DFT results

At the r2SCAN meta-GGA level, Ga2IrY (#63) shows an ε″ (interband, 0.5 eV) of 32, an ε″ (interband, 0.75 eV) of 28, an ε″ (interband, 1 eV) of 25, an ε″ (interband, 1.25 eV) of 25, an ε″ (interband, 1.5 eV) of 19 and an ε″ (interband, 2 eV) of 20.
At the r2SCAN meta-GGA level, Pd6HfY (#123) shows a real part of the dielectric function at 633 nm of 31 and an ε2 at 633 nm of 25.
According to r2SCAN meta-GGA, Nb3Ge2 (#127) has an ε″ (interband, 3 eV) of 16 and an ε″ (interband, 5 eV) of 12.
At the r2SCAN meta-GGA level, AlRh9V2 (#123) shows an ε″ (interband, 0.5 eV) of 70, an ε″ (interband, 0.75 eV) of 68, an ε″ (interband, 1 eV) of 71, an ε″ (interband, 1.25 eV) of 71, an ε″ (interband, 1.5 eV) of 67 and an ε″ (interband, 2 eV) of 59.
At the r2SCAN meta-GGA level, Ta2ZrC2 (#71) shows a C_abs/V of a small sphere in water (400–700 nm) of 13 μm²/μm³ and a C_abs/V of a small sphere in water (700–1350 nm) of 6.8 μm²/μm³.
In experiments on Ta2CuO6 (phase not stated), the band gap is 2.4 eV (approximate). According to HSE06 hybrid DFT, Ta2CuO6 (#44) has a theoretical smallest valence-to-conduction band separation at the same k-point of 3.54 eV and a bandgap calculated with spin–orbit coupling (SOC) of 3.52 eV.
At the r2SCAN meta-GGA level, HfBa4O6 (#167) shows a n(Ba 5p) per atom summed over filled states of 5.9, a DOS-weighted average of E − E_VBM over occupied Ba 5p states of -10.97 eV, a n(Hf 5d) per atom summed over filled states of 1.9, a DOS-weighted average of E − E_VBM over occupied Hf 5d states of -2.26 eV, a n(O 2p) per atom summed over filled states of 5.3 and a DOS-weighted average of E − E_VBM over occupied O 2p states of -1.32 eV.
At the r2SCAN meta-GGA level, Ag3NiLa2 (#25) shows a Ni–Ag nearest-neighbor distance of 2.61 Å, a nearest-neighbour Ag–Ag distance of 2.71 Å, a La–Ni nearest-neighbor distance of 2.93 Å and a La–Ag nearest-neighbor distance of 3.08 Å.
According to r2SCAN meta-GGA, Bi5Cu4S10 (C2/m) has a C11 of 71.1 GPa, a C12 of 31.1 GPa, a C13 of 28.4 GPa, a C22 of 109 GPa, a C23 of 39.2 GPa and a C33 of 80.8 GPa.
At the r2SCAN meta-GGA level, V4FeGaC2 (P-6m2) shows a mean Bader basin volume V_Bader of V of 9.5 Å^3, a mean Bader basin volume V_Bader of Fe of 16.0 Å^3, a mean Bader basin volume V_Bader of Ga of 17.4 Å^3 and a mean Bader basin volume V_Bader of C of 10.4 Å^3.
According to r2SCAN meta-GGA, Ir2Y3Si4 (#12) has a density of states at the Fermi energy of 0.55 per eV per atom.
According to r²SCAN+U, Cr4OF11 (#5) has an energy separation to the next valence band of the same spin of 0.25 eV and a ΔE to VB top of opposite spin of 2.03 eV.
According to r2SCAN meta-GGA, Ga3Au2Y (#12) has an yttrium electric field gradient (Vzz) of 4.57 ×10²¹ V/m² and a η of the EFG at Y of 0.18.
According to r2SCAN meta-GGA, InIr2Sr8 (#12) (remark: elastically unstable) has a C44 of 9.7 GPa, a C55 of 16.9 GPa, a C66 of 0.0 GPa, a C15 of -2.1 GPa, a C25 of -1.9 GPa and a C35 of 0.4 GPa.
According to HSE06 hybrid DFT, Ruddlesden-Popper Mn2Sr3O7 has a largest sphere-integrated Mn moment magnitude of 2.57 Bohr magnetons.
At the r2SCAN meta-GGA level, AuBa2Si2 (#12) shows a barium 5d density of states at the Fermi energy per eV per barium atom of 0.43, a gold 5d density of states at the Fermi energy per eV per gold atom of 0.097 and a silicon 3p density of states at the Fermi energy per eV per silicon atom of 0.56.
According to r²SCAN+rVV10, Pu2ScTl3S6 (#12) has a largest spin magnetic moment in an atom-centered sphere of 4.70 Bohr magnetons.
According to r2SCAN meta-GGA, TiCoPdCu (P4mm) has a C11 of 208 GPa, a C12 of 158 GPa, a C13 of 126 GPa, a C33 of 268 GPa, a C44 of 88.9 GPa and a C66 of 123 GPa.
At the r2SCAN meta-GGA level, Ga2Au7AgSb2 (#139) shows an Au–Ga nearest-neighbor distance of 2.47 Å, an Au–Sb nearest-neighbor distance of 2.76 Å and an Ag–Au nearest-neighbor distance of 2.83 Å.
According to r2SCAN meta-GGA, Zn4Cu2Ni5 (#2) has an average volume per atom of 11.5 Å³ per atom.
According to r²SCAN+rVV10, Tl3LiSb2Se6 (#12) has a C_abs/V of a small sphere in water (400–700 nm) of 10 μm²/μm³ and a C_abs/V of a small sphere in water (700–1350 nm) of 5.9 μm²/μm³.
According to HSE06 hybrid DFT, FeCu3S4 (#215) has a theoretical band gap Eg of 0.00 eV.
According to r2SCAN meta-GGA, Sc6As3TeS2 (#12) has a ⟨q_Bader⟩(Sc) of 1.64 e, a ⟨q_Bader⟩(As) of -1.81 e, a ⟨q_Bader⟩(Te) of -1.32 e and a ⟨q_Bader⟩(S) of -1.55 e.
According to r2SCAN meta-GGA, V3Au (Cmmm) has a real part of the dielectric function at 633 nm of -2.7 and an ε2 at 633 nm of 27.